DFT results

Q: What does DFT (r2SCAN) give for the (401̄) surface plane of monoclinic Fe₂CoAl₈ (space group C2/m, #12)?
A: The surface energy is 1.4 J/m2.

Task: estimate the DFT (r2SCAN) result for the (001) surface plane of tetragonal Mo₅Ge₃ (space group I4/mcm, #140).
Answer: surface energy 1.9 J/m2

Q: What does DFT (r2SCAN) give for the (5-4-13) surface of Fe8Ga (space group R-3)?
A: The surface energy is 2.5 J/m2.

Q: What does DFT (r2SCAN) give for the (001) surface plane of monoclinic CaBiZnVO₆ (space group P2₁/m, #11)?
A: The surface energy is 0.6 J/m2.

Q: What does DFT (r2SCAN) give for the (110) surface plane of tetragonal ZnCN₂ (space group I4̄2d, #122)?
A: The surface energy is 0.6 J/m2.

Q: What does r2SCAN+rVV10 give for the (001) surface plane of monoclinic B₂SO₆ (space group C2/m, #12)?
A: The surface energy is 0.1 J/m2.

Q: What does DFT (r2SCAN) give for the (100) surface plane of beta-Zn₃(PO₄)₂?
A: The surface energy is 0.6 J/m2.

Q: What does DFT (r2SCAN) give for the (0001) surface plane of rhombohedral Pt₁₄ZnGe (space group R3m, #160)?
A: The surface energy is 1.4 J/m2.

Task: estimate the DFT (r2SCAN) result for the (011) surface of Ti3AlN (space group Cmcm).
Answer: surface energy 2.2 J/m2

Q: What does DFT (r2SCAN) give for the (11-20) surface of r-BN (space group R3m)?
A: The surface energy is 3.8 J/m2.

In the lab, SiC (phase not stated) shows a mean surface energy of 2.8 J/m² (ceramic).
Q: What does DFT (r2SCAN) give for the (211) surface plane of cubic SiC (space group Pa3̄, #205)?
A: The surface energy is 1.9 J/m2.

Task: estimate the r2SCAN+rVV10 result for the (001) surface plane of monoclinic CsC₅ (space group C2/m, #12).
Answer: surface energy 0.2 J/m2

Q: What does DFT (r2SCAN) give for the (010) surface plane of orthorhombic Ba₂Sc₂O₅ (space group Cmmm, #65)?
A: The surface energy is 0.8 J/m2.

Task: estimate the DFT (r2SCAN) result for the (201) surface of Nd4Cu3Sb8 (space group P-42m).
Answer: surface energy 0.8 J/m2

Task: estimate the DFT (r2SCAN) result for the (112̄0) surface plane of hexagonal Ta₆WN₇ (space group P6̄, #174).
Answer: surface energy 2.9 J/m2

Task: estimate the r2SCAN+rVV10 result for the (100) surface of AgAu2NbTe4 (space group P-42m).
Answer: surface energy 0.5 J/m2

Task: estimate the DFT (r2SCAN) result for the (01-11) surface of Zr8Ru2N5 (space group P-3m1).
Answer: surface energy 1.7 J/m2

Task: estimate the DFT (r2SCAN) result for the (111) surface of Sc2MgCu2 (space group P4/mbm).
Answer: surface energy 1.4 J/m2

Task: estimate the r2SCAN+rVV10 result for the (100) surface plane of cubic RuTeS (space group P2₁3, #198).
Answer: surface energy 1.2 J/m2

Q: What does DFT (r2SCAN) give for the (111) surface plane of orthorhombic CoAl₆ (space group Cmcm, #63) (no spin)?
A: The surface energy is 1.0 J/m2.

Q: What does r2SCAN+rVV10 give for the (111) surface plane of orthorhombic Rb₂VSe₃ (space group Cmcm, #63)?
A: The surface energy is 0.3 J/m2.

Task: estimate the r2SCAN+rVV10 result for the (111) surface plane of monoclinic Na₂In₂SiSe₆ (space group Cc, #9).
Answer: surface energy 0.4 J/m2

Q: What does r2SCAN+rVV10 give for the (110) surface plane of cubic Cs₈PdI₆ (space group Pm3̄m, #221)?
A: The surface energy is 0.2 J/m2.

Task: estimate the DFT (r2SCAN) result for the (0001) surface plane of trigonal Ti₃O (space group P312, #149).
Answer: surface energy 1.9 J/m2

Task: estimate the DFT (r2SCAN) result for the (100) surface of La8AuTa7O32 (space group P1).
Answer: surface energy 1.1 J/m2

Task: estimate the DFT (r2SCAN) result for the (023) surface plane of orthorhombic Y₄PtS₂ (space group Cmcm, #63).
Answer: surface energy 1.0 J/m2

Task: estimate the DFT (PBEsol) result for the (001) surface of Ta11Ru6Hg2 (space group P4/nmm).
Answer: surface energy 0.4 J/m2

Q: What does DFT (r2SCAN) give for the (201) surface plane of monoclinic La₂ScGaO₆ (space group P2₁/c, #14)?
A: The surface energy is 1.3 J/m2.

Task: estimate the DFT (r2SCAN) result for the (110) surface plane of monoclinic Cu₁₅Sc₇Ir₈O₃₀ (space group C2/m, #12).
Answer: surface energy 1.4 J/m2

Q: What does DFT (r2SCAN) give for the (112̄3) surface plane of rhombohedral ScHfVAl₃ (space group R3m, #160)?
A: The surface energy is 1.8 J/m2.

Task: estimate the DFT (r2SCAN) result for the (001) surface plane of orthorhombic Co₆GeSi (space group Pmmn, #59).
Answer: surface energy 1.6 J/m2

Q: What does DFT (PBEsol) give for the (10-11) surface of WMo3N4 (space group P63mc)?
A: The surface energy is 2.5 J/m2.